DFT results

Ta3Ga2 in P4/mbm, holes; HSE06 with spin–orbit coupling; Seebeck coefficient at 600 K (doping 1e+18 per cm³): 15 μV/K; Seebeck coefficient at 600 K (doping 1e+19 per cm³): 15 μV/K; Seebeck coefficient at 600 K (doping 1e+20 per cm³): 15 μV/K; Seebeck coefficient at 600 K (doping 1e+21 per cm³): 13 μV/K
La2AuAs2O in C2/m, no. 12, electrons as charge carriers; r²SCAN with spin–orbit coupling (remark: The undoped crystal's own electrons and holes change the coefficient by 10 μV/K or more up to 10¹⁹ per cm³ at 300 K, up to 10²⁰ at 600 K and up to 10²⁰ at 900 K, and the second set's often at heavier doping and lower temperature too. Those values hang on the gap, and on giving electrons and holes the same relaxation time. r2SCAN usually makes a gap too narrow. HSE06 gives these bands a gap of 0.27 eV); Seebeck coefficient at 600 K (doping 1e+18 per cm³): -32 μV/K; Seebeck coefficient at 600 K (doping 1e+19 per cm³): -91 μV/K; Seebeck coefficient at 600 K (doping 1e+20 per cm³): -192 μV/K; Seebeck coefficient at 600 K (doping 1e+21 per cm³): -68 μV/K
KNbF6 in P42/mcm, no. 132, p-type carriers; HSE06 with spin–orbit coupling (remark: The holes are so heavy that they may hop rather than move in bands, which the calculation assumes); Seebeck coefficient at 600 K (doping 1e+18 per cm³): 870 μV/K; Seebeck coefficient at 600 K (doping 1e+19 per cm³): 672 μV/K; Seebeck coefficient at 600 K (doping 1e+20 per cm³): 473 μV/K; Seebeck coefficient at 600 K (doping 1e+21 per cm³): 278 μV/K
BaGe2P2 in P42mc, no. 105, electrons as charge carriers; r²SCAN with spin–orbit coupling (remark: The undoped crystal's own electrons and holes change the coefficient by 10 μV/K or more up to 10¹⁸ per cm³ at 900 K, and the second set's often at heavier doping and lower temperature too. Those values hang on the gap, and on giving electrons and holes the same relaxation time. r2SCAN usually makes a gap too narrow. HSE06 gives these bands a gap of 1.25 eV); Seebeck coefficient at 600 K (doping 1e+18 per cm³): -592 μV/K; Seebeck coefficient at 600 K (doping 1e+19 per cm³): -395 μV/K; Seebeck coefficient at 600 K (doping 1e+20 per cm³): -210 μV/K; Seebeck coefficient at 600 K (doping 1e+21 per cm³): -60 μV/K